formula & symmetry & case & functional & remark & ΔE$_f$ [eV per atom] \\
\hline
Ag2 O6 Sb1 Ta1 & R$\bar{3}$ & - & PBE & - & -1.46 \\
C5 Mo6 & C2/m & - & PBEsol & - & -0.04 \\
Se1 Ta1 Te1 & - & free-standing 2D crystal & MACE-MPA-0 (machine-learned potential) & - & -0.59 \\
WGeSi & I4mm & - & PET-MAD-S 1.6 (machine-learned potential) & - & -0.06 \\
Ge3Hf3N8 & P-6 & - & LDA & doubtful: it includes the strain energy of another functional's geometry & -1.15 \\
ordered Ta$_{0.25}$Nb$_{0.75}$O$_2$ & P2/m & - & SevenNet-l3i5 (machine-learned potential) & - & -2.46 \\
ordered In$_{0.5}$Ga$_{0.5}$S$_{0.5}$Se$_{0.5}$ & P$\bar{6}$m2 & - & r2SCAN+rVV10 & - & -0.68 \\
Al2 Ga1 P3 & I$\bar{4}$m2 & - & LDA & - & -0.53 \\
ordered LiTa$_{0.5}$Nb$_{0.5}$O$_3$ & R$\bar{3}$ & - & SCAN & doubtful: it includes the strain energy of another functional's geometry & -2.91 \\
Mn3AgN & P-4m2 & - & PET-OMat-S (machine-learned potential) & doubtful & -0.14 \\
Fe1 Ni1 W6 & Pm$\bar{3}$ & - & SevenNet-l3i5 (machine-learned potential) & - & 0.16 \\
Co2 O5 Zn3 & P$\bar{1}$ & - & PBE+U & - & -1.47 \\
Mo2Zr2C3N & R-3m & - & r²SCAN & doubtful: it includes the strain energy of another functional's geometry & -0.56 \\
Hf2 O8 Si1 Ti1 & Pm & - & PBEsol & - & -3.21 \\
RhIrAl2 & P4/mmm & - & LAK & doubtful: it includes the strain energy of another functional's geometry & -1.11 \\
Al2Ni & P-3m1 & - & PBEsol & - & -0.31 \\